Calculations on Pb2Te2O7 (space group #8) with r²SCAN yield a field gradient Vzz (Pb) of 7.72 ×10²¹ V/m² and a field gradient's asymmetry (Pb) of 0.51.